First-principles data

Task: estimate the r²SCAN result for a neutral vacancy on the O sublattice in tetragonal ZrOS in P4/nmm, No. 129 (24-atom supercell).
Answer: mean outward shift of the defect site's first shell of neighbours 0.026 Å and largest shift of a host atom 0.057 Å

Q: What does GGA-PBEsol give for a neutral Co vacancy in Fe5CoPt2 in I4/mmm (32-atom cell)?
A: The mean outward shift of the defect site's first shell of neighbours is -0.011 Å and the largest shift of a host atom is 0.026 Å.